Calculated properties

formula  case  functional  remark  result
low-density non-crystalline SiO2  reaction Si-O + H2 → Si-H + H-O of one molecule with one Si-O bond, at one Si–O–Si linkage of 134°, 1.64 Å breaking bond selected for a low-energy final state, target Si bonded to 4 O, leaving O to 2 Si  r²SCAN+rVV10  barely checked against measurements; the glass is a bond-switching model; probably about 0.2 eV too low, to judge by coupled cluster on molecules  transition-state energy (relative to the free gas and the empty glass) 2.30 eV; activation barrier (from the molecule's lowest state beside the bond) 2.40 eV
Si0.5Ge0.5(100)-(2×1) with its dimer atoms each bearing one Cl  etch step Cl(g) → Cl (on its neighbour Si), with none of the surface's bonds parted (the first reaction of Cl• near the Ge-Si back bond of (*Si)2(*SiCl)GeCl), near the site: one Si atom starts bonded to Si at 2.35, Ge at 2.38, Ge at 2.40, Ge at 2.40 Å, 1.22 nm² cell  RPBE//r²SCAN+rVV10  r2SCAN+rVV10 missed its lab check on barriers; another bond may react more easily; its electronic state is in doubt; one random arrangement of the alloy; semilocal DFT tends to lower or remove radicals' barriers; the etchant has already bound at the start; the saddle may be that of another motion; without the halogen atom's spin-orbit coupling  transition-state energy (relative to the separated reactants) -1.00 eV
CaMgSi2O6 glass  reaction Mg-O + NH3 → Mg-NH2 + H-O of one molecule with one Mg-O bond, reacting bond 1.97 Å, picked for a low product, attacked Mg CN(O) = 4, leaving O CN = 1 Si + 2 Mg, angles to the bond 112°/125°  PBE0-D3(BJ) on r²SCAN+rVV10 geometries  barely checked against measurements; a learned potential made the glass; other bonds change too; probably about 0.2 eV too low, to judge by coupled cluster on molecules; the search is unsure in glasses with a metal; the attacked bond doesn't fully break  transition-state energy (relative to the free gas and the empty glass) 1.01 eV
methylated silica glass (SiCOH) with three Si atoms per methyl group (simulation cell Si30C10O55H30)  reaction Si-O + HBr → Si-Br + H-O of one molecule with one Si-O bond, scission of one 1.65 Å bond chosen for its low-lying transition state, with 3 O and 1 C around the attacked silicon and 2 Si subtending 122° at the leaving oxygen  PBE0-D3(BJ) on r²SCAN+rVV10 geometries  barely checked against measurements; the glass is a bond-switching model; probably about 0.2 eV too low, to judge by coupled cluster on molecules  transition-state energy (relative to the free gas and the empty glass) 0.71 eV; activation barrier (from the molecule's lowest state beside the bond) 1.19 eV
Ge(100)-(2×1), with one Cl on each dimer atom  etch step Br(g) → Br (on the site's own Ge), with none of the surface's bonds parted (the first reaction of Br• near the Ge-Ge dimer bond of (*Ge)2(*GeCl)GeCl), 1.28 nm² cell  RPBE//r²SCAN+rVV10  r2SCAN+rVV10 missed its lab check on barriers; a barrierless path may exist; another bond may react more easily; its electronic state is in doubt; semilocal DFT tends to lower or remove radicals' barriers; the etchant has already bound at the start; the saddle may be that of another motion; without the halogen atom's spin-orbit coupling  transition-state energy (relative to the separated reactants) -0.35 eV
TeO2 glass  reaction Te-O + H2O → Te-OH + H-O of one molecule with one Te-O bond, for one 2.11 Å Te–O bond chosen for its low-energy transition state, attacked Te coordinated by 4 O, leaving O by 2 Te, Te–O–Te angle 125°  rev-vdW-DF2 on r²SCAN+rVV10 geometries  barely checked against measurements; a learned potential made the glass; other bonds change too; probably about 0.2 eV too low, to judge by coupled cluster on molecules  transition-state energy (relative to the free gas and the empty glass) 0.07 eV; activation barrier (from the molecule's lowest state beside the bond) 0.59 eV
Si2N2O glass  reaction Si-N + CH3OH → Si-OCH3 + H-N of one molecule with one Si-N bond, single bond of length 1.73 Å chosen for a low saddle-point energy, nearest neighbours 1 O and 3 N for the attacked Si and 3 Si for the leaving N, angles to the bond at the latter 93° and 156°  rev-vdW-DF2 on r²SCAN+rVV10 geometries  barely checked against measurements; a learned potential made the glass; probably about 0.2 eV too low, to judge by coupled cluster on molecules; the attacked bond doesn't fully break; a higher saddle may lie on the way  transition-state energy (relative to the free gas and the empty glass) 1.10 eV
a-SiOCN containing 11 at.% H (Si40O40N18C10H14 cell)  reaction Si-C + HBr → Si-Br + H-C of one molecule with one Si-C bond, a single Si–C bond of 2.03 Å picked for a low-lying TS, where the attacked Si has 1 O, 1 N and 2 C neighbours and the leaving C has 4 Si, inclined at 99°, 115° and 116° to the bond  PBE0-D3(BJ) on r²SCAN+rVV10 geometries  barely checked against measurements; the glass is a bond-switching model; probably about 0.2 eV too low, to judge by coupled cluster on molecules; the highest of 2 saddles  transition-state energy (relative to the free gas and the empty glass) 0.75 eV; activation barrier (from the molecule's lowest state beside the bond) 1.36 eV
Nb2O5 glass  reaction Nb-O + H2 → Nb-H + H-O of one molecule with one Nb-O bond, on average for 3 bonds taken as representative  r²SCAN+rVV10  barely checked against measurements; a learned potential made the glass; probably about 0.2 eV too low, to judge by coupled cluster on molecules; the search is unsure in glasses with a metal; reducing the cations instead may be far more favourable; at some sites the attacked bond doesn't fully break; at some sites a higher saddle may lie on the way  transition-state energy (relative to the free gas and the empty glass) 1.73 eV
GeSe2 glass  reaction Ge-Se + HF → Ge-F + H-Se of one molecule with one Ge-Se bond, for one 2.44 Å Ge–Se bond chosen for its low-energy transition state, attacked Ge coordinated by 2 Se, leaving Se by 2 Ge, Ge–Se–Ge angle 94°  r²SCAN+rVV10  barely checked against measurements; a learned potential made the glass; probably about 0.2 eV too low, to judge by coupled cluster on molecules; the attacked bond doesn't fully break  transition-state energy (relative to the free gas and the empty glass) 0.39 eV; activation barrier (from the molecule's lowest state beside the bond) 0.79 eV
borophosphosilicate glass with three B and two P to 14 Si (modelled as Si28B6P4O75)  reaction Si-O + H2S → Si-SH + H-O of one molecule with one Si-O bond, at one 1.6 Å bond picked for a low product, with the attacked Si bonded to 4 O, and the leaving O to 1 B and 1 Si at an angle of 140° to the bond  PBE0-D3(BJ) on r²SCAN+rVV10 geometries  barely checked against measurements; the glass is a bond-switching model; probably about 0.2 eV too low, to judge by coupled cluster on molecules  transition-state energy (relative to the free gas and the empty glass) 2.05 eV; activation barrier (from the molecule's lowest state beside the bond) 2.43 eV
amorphous Zr2Al2O7  reaction Al-O + H2 → Al-H + H-O of one molecule with one Al-O bond, at one 2.08 Å bond picked as typical, with the attacked Al bonded to 5 O, and the leaving O to 2 Al and 2 Zr at angles of 91°, 94° and 109° to the bond  r²SCAN+rVV10  barely checked against measurements; a learned potential made the glass; other bonds change too; probably about 0.2 eV too low, to judge by coupled cluster on molecules; the search is unsure in glasses with a metal; a higher saddle may lie on the way  transition-state energy (relative to the free gas and the empty glass) 1.98 eV; activation barrier (from the molecule's lowest state beside the bond) 0.99 eV
hydrogenated amorphous silicon carbonitride (SiCN:H) with 21% H (modelled as Si46N32C26H28)  reaction Si-H + H2 → Si-H + H2 of one molecule with one Si-H bond, mean over 3 typical bonds  PBE0-D3(BJ) on r²SCAN+rVV10 geometries  barely checked against measurements; the glass is a bond-switching model; this glass's gap and easiest reactions may be those of defects; probably about 0.2 eV too low, to judge by coupled cluster on molecules  transition-state energy (relative to the free gas and the empty glass) 2.49 eV; activation barrier (from the molecule's lowest state beside the bond) 2.51 eV
amorphous HfAl2O5  reaction Al-O + H2 → Al-H + H-O of one molecule with one Al-O bond, at one 1.82 Å bond picked as typical, with the attacked Al bonded to 5 O, and the leaving O to 3 Al at angles of 98° and 132° to the bond  PBE0-D3(BJ) on r²SCAN+rVV10 geometries  barely checked against measurements; a learned potential made the glass; other bonds change too; probably about 0.2 eV too low, to judge by coupled cluster on molecules; the search is unsure in glasses with a metal; the attacked bond doesn't fully break  transition-state energy (relative to the free gas and the empty glass) 2.44 eV; activation barrier (from the molecule's lowest state beside the bond) 1.44 eV
amorphous GeSe  reaction Ge-Ge + NH3 → Ge-NH2 + H-Ge of one molecule with one Ge-Ge bond, at one 2.47 Å bond picked as typical, with the attacked Ge bonded to 2 Se and 2 Ge, and the leaving Ge to 2 Se and 2 Ge at angles of 91°, 102° and 151° to the bond  r²SCAN on r²SCAN+rVV10 geometries  barely checked against measurements; a learned potential made the glass; probably about 0.2 eV too low, to judge by coupled cluster on molecules  transition-state energy (relative to the free gas and the empty glass) 2.35 eV; activation barrier (from the molecule's lowest state beside the bond) 2.14 eV
clean AlAs (110)  reaction Mg(C5H5)2(g) → MgC5H5* + C5H5* (dissociative adsorption; MgC5H5 goes to the As atom and C5H5 to the Al atom) at two bonded surface atoms (bare Al and bare As), lateral cell area of 1.36 nm²  RPBE//r²SCAN+rVV10  r2SCAN+rVV10 missed its lab check on barriers; the saddle covers only part of the step  transition-state energy (relative to the separated reactants) 0.32 eV
monoclinic HfO2(-111) bearing 2.3 terminal OH and 2.3 bridging OH per nm² (hydroxylated)  reaction O-H* + GeF4 → O-GeF3* + HF (first ligand exchange), lateral cell size 1.31 nm²  HSE06-D3(BJ)//r²SCAN+rVV10  r2SCAN+rVV10 missed its lab check on barriers  transition-state energy (relative to the separated reactants) -1.83 eV; reverse barrier (from the adsorbed products) 0.68 eV
La2Si2O7 glass  reaction Si-O + CH3OH → Si-OCH3 + H-O of one molecule with one Si-O bond, for one representative 1.66 Å Si–O bond, attacked Si coordinated by 4 O, leaving O by 2 Si, Si–O–Si angle 118°  r²SCAN+rVV10  barely checked against measurements; a learned potential made the glass; other bonds change too; probably about 0.2 eV too low, to judge by coupled cluster on molecules; the search is unsure in glasses with a metal  transition-state energy (relative to the free gas and the empty glass) 2.50 eV
clean (2×2)-reconstructed InN(0001) with indium adatoms  reaction PH3(g) → PH2* + H* (dissociative adsorption; PH2 goes to the In rest atom and H to the In adatom) at an adatom and the nearest rest atom (bare In and bare In), lateral cell area of 1.30 nm²  rev-vdW-DF2//r²SCAN+rVV10  r2SCAN+rVV10 missed its lab check on barriers; its electronic state is in doubt  transition-state energy (relative to the separated reactants) -0.11 eV; reverse barrier 0.99 eV
a-C:H with a hydrogen content of 36 at.% (simulation cell C96H54)  reaction C=C + NH3 → C(NH2)-CH of one molecule with one C=C bond, typical site: r(C=C) = 1.32 Å, attacked C bonded to 3 C, other C bonded to 3 C at 116° and 126° from the double bond  r²SCAN+rVV10  barely checked against measurements; the glass is a bond-switching model; probably about 0.2 eV too low, to judge by coupled cluster on molecules  transition-state energy (relative to the free gas and the empty glass) 3.07 eV; activation barrier (from the molecule's lowest state beside the bond) 3.55 eV
ZrSiO4 glass  reaction Zr-O + NH3 → Zr-NH2 + H-O of one molecule with one Zr-O bond, at one representative 2.24 Å Zr–O bond, attacked Zr coordinated by 6 O, leaving O by 1 Si and 2 Zr at 106° and 129° to that bond  r²SCAN on r²SCAN+rVV10 geometries  barely checked against measurements; a learned potential made the glass; other bonds change too; probably about 0.2 eV too low, to judge by coupled cluster on molecules; the search is unsure in glasses with a metal; the attacked bond doesn't fully break  transition-state energy (relative to the free gas and the empty glass) 2.69 eV
As2Se3 glass  reaction As-As + HF → As-F + H-As of one molecule with one As-As bond, single bond picked as typical, 2.52 Å, attacked As with Se/As neighbour counts 2/1, leaving As with Se/As counts 2/1, angles 93° and 106° to the bond  r²SCAN on r²SCAN+rVV10 geometries  barely checked against measurements; a learned potential made the glass; probably about 0.2 eV too low, to judge by coupled cluster on molecules; the highest of 3 saddles; a higher saddle may lie on the way  transition-state energy (relative to the free gas and the empty glass) 1.52 eV; activation barrier (from the molecule's lowest state beside the bond) 1.49 eV
FSG (SiOF) with 7 at.% F (modeled as Si36F8O68)  reaction Si-O + HBr → Si-Br + H-O of one molecule with one Si-O bond, at one 1.59 Å bond picked as typical, with the attacked Si bonded to 1 F and 3 O, and the leaving O to 2 Si at an angle of 153° to the bond  r²SCAN+rVV10  barely checked against measurements; the glass is a bond-switching model; probably about 0.2 eV too low, to judge by coupled cluster on molecules; the attacked bond doesn't fully break  transition-state energy (relative to the free gas and the empty glass) 1.67 eV; activation barrier (from the molecule's lowest state beside the bond) 1.91 eV
porous organosilica glass (SiCOH) with Me/Si = 2/3 (simulation cell: Si27C18O45H54)  reaction Si-O + CH3OH → Si-OCH3 + H-O of one molecule with one Si-O bond, scission of one 1.64 Å bond chosen for its low-lying transition state, with 3 O and 1 C around the attacked silicon and 2 Si subtending 128° at the leaving oxygen  r²SCAN on r²SCAN+rVV10 geometries  barely checked against measurements; the glass is a bond-switching model; probably about 0.2 eV too low, to judge by coupled cluster on molecules  transition-state energy (relative to the free gas and the empty glass) 1.10 eV; activation barrier (from the molecule's lowest state beside the bond) 1.35 eV
amorphous sp²-bonded BN  reaction B-N + H2 → B-H + H-N of one molecule with one B-N bond, at one 1.51 Å bond picked for a low transition state and for a low product, with the attacked B bonded to 3 N, and the leaving N to 3 B at angles of 105° and 135° to the bond  r²SCAN+rVV10  barely checked against measurements; the glass is a bond-switching model; probably about 0.2 eV too low, to judge by coupled cluster on molecules  transition-state energy (relative to the free gas and the empty glass) 1.00 eV; activation barrier (from the molecule's lowest state beside the bond) 0.92 eV
organosilicate glass (SiCOH) with one methyl group to each Si (modelled as Si22C22O33H66)  reaction Si-CH3 + CH3OH → Si-OCH3 + CH4 of one molecule with one Si-CH3 bond, mean over 3 typical bonds  rev-vdW-DF2 on r²SCAN+rVV10 geometries  barely checked against measurements; the glass is a bond-switching model; probably about 0.2 eV too low, to judge by coupled cluster on molecules  transition-state energy (relative to the free gas and the empty glass) 1.90 eV; activation barrier (from the molecule's lowest state beside the bond) 2.01 eV
dimer-reconstructed Si(100)-(2×1) surface with each dimer atom capped by one H  etch step (*Si)SiCl3 + Cl(g) → *Si• + SiCl4(g) (Cl• breaking the last Si-Si back bond; once the site has reacted with 2 HCl), A = 1.18 nm² per surface cell  r²SCAN+rVV10  this method missed its lab check on barriers; a barrierless path may exist; semilocal DFT tends to lower or remove radicals' barriers; the path was followed in a higher electronic state; without the halogen atom's spin-orbit coupling  transition-state energy (relative to the separated reactants) -0.05 eV
OH-containing amorphous SiO2 (OH/Si molar ratio 1/6, cell composition Si36O75H6)  reaction Si-O + CH3OH → Si-OCH3 + H-O of one molecule with one Si-O bond, for one representative 1.64 Å Si–O bond, attacked Si coordinated by 4 O, leaving O by 2 Si, Si–O–Si angle 132°  PBE0-D3(BJ) on r²SCAN+rVV10 geometries  barely checked against measurements; the glass is a bond-switching model; probably about 0.2 eV too low, to judge by coupled cluster on molecules; leaves out any barrier to the bond's final parting; includes a lasting rearrangement of the glass  transition-state energy (relative to the free gas and the empty glass) 1.68 eV
a-SiC:H with 42 at.% H (modeled as Si40C44H60)  reaction Si-Si + HBr → Si-Br + H-Si of one molecule with one Si-Si bond, on average for 3 bonds taken as representative  PBE0-D3(BJ) on r²SCAN+rVV10 geometries  barely checked against measurements; the glass is a bond-switching model; probably about 0.2 eV too low, to judge by coupled cluster on molecules; many such bonds gave no path  transition-state energy (relative to the free gas and the empty glass) 1.71 eV; activation barrier (from the molecule's lowest state beside the bond) 1.45 eV
In2O3 glass  reaction In-O + NH3 → In-NH2 + H-O of one molecule with one In-O bond, for one 2.21 Å bond chosen for a low-energy transition state, attacked In bonded to 5 O, leaving O bonded to 4 In at 86°, 94° and 146° to that bond  PBE0-D3(BJ) on r²SCAN+rVV10 geometries  barely checked against measurements; a learned potential made the glass; other bonds change too; probably about 0.2 eV too low, to judge by coupled cluster on molecules; the search is unsure in glasses with a metal; counted from a lower form of the glass  transition-state energy (relative to the free gas and the empty glass) 0.47 eV
clean GaAs(001)-β2(2×4)  reaction AsH2C(CH3)3(g) → AsHC(CH3)3* + H* (dissociative adsorption) at the two atoms of one dimer (bare As and bare As), the dimer is a top one, 2.55 nm² cell  rev-vdW-DF2//r²SCAN+rVV10  r2SCAN+rVV10 missed its lab check on barriers; a higher saddle may lie on the way  transition-state energy (relative to the separated reactants) 1.44 eV; reverse barrier 0.45 eV